| crystal | space group | case | method | remark | specific surface energy [J/m²] |
|---|---|---|---|---|---|
| rhombohedral Sc₂Zr₃Zn₂ | R3m, #160 | (112̄0) slab, thickness t = 9.5 Å | HSE03 | doubtful: it includes the strain energy of another functional's geometry | 1.5 |
| rhombohedral ZnInF₆ | R3̄, #148 | (112̄0) slab, thickness t = 10.5 Å | r2SCAN+rVV10+SOC | doubtful: it includes the strain energy of another functional's geometry | 0.7 |
| monoclinic SrYAuSe₃ | P2₁/m, #11 | (010) slab, thickness t = 4.1 Å | HSE06 | - | 0.5 |
| tetragonal Mg₄Ga₂N | I4₁/amd, #141 | (110) slab, thickness t = 6.0 Å | HSE12 | doubtful: it includes the strain energy of another functional's geometry | 1.2 |
| cubic Y₂CuGa | Fm3̄m, #225 | (110) slab, thickness t = 9.9 Å | LDA | doubtful: it includes the strain energy of another functional's geometry | 1.2 |
| orthorhombic Sc₃As₂Se | Immm, #71 | (010) slab, thickness t = 10.8 Å | PBEsol | - | 0.7 |
| tetragonal ordered Ge₀.₅Si₀.₅O₂ | P4̄2₁m, #113 | (001) slab, thickness t = 16.7 Å | PBEsol | - | 2.6 |
| tetragonal HfTa₄C₅ | I4/m, #87 | (001) slab, thickness t = 4.5 Å | r2SCAN | - | 1.9 |
| orthorhombic KTlSe₃ | Cmc2₁, #36 | (110) slab, thickness t = 18.0 Å | r2SCAN | - | 0.2 |
| HfMoGe | Pnma | (001) surface, 12.4 Å film | PBEsol | - | 2.4 |
| monoclinic Ti₄Ta₄W₃ | C2/m, #12 | (110) slab, thickness t = 8.9 Å | r2SCAN | - | 2.7 |
| hexagonal Hf₃PtCu₂Zn₃ | P6̄2m, #189 | (101̄0) slab, thickness t = 17.7 Å | GAM | doubtful: it includes the strain energy of another functional's geometry | 2.2 |